{"formula": "PdFe₂Cu₂Ni₂", "sg": "P1̄", "xc": "BEEF-vdW", "average DOS within approximately ±0.4 eV of the Fermi level [states/eV per atom]": 0.780, "spin polarization P close to the Fermi level [%]": -59.56, "maximum local spin moment [μ_B]": 2.802}
{"formula": "Cu₃AgPb₂Te₆", "sg": "P1", "xc": "PET-MAD-S 1.6 (machine-learned potential)", "bulk modulus B [GPa]": 43}